Simulation summary

HSE06 run on HfO2 (Pca21), F on O's site next to a vacancy of O, charge 0, spin 1/2, on the O site with 3 Hf at a mean 2.10 Å and the O site with 4 Hf at a mean 2.18 Å, about C1 symmetry, nucleus: Hf with 6 O at 2.03 to 2.23 Å, 3.35 Å from the atom with the most spin (remark: the electron may be partly the host's own) finished: Voronoi spin population of the atom = 0.133 electrons, l = 0 projected spin population in the atom's PAW sphere = 0.002 electrons, p-orbital spin population in the atom's PAW sphere = 0.004 electrons, d-orbital spin population in the atom's PAW sphere = 0.074 electrons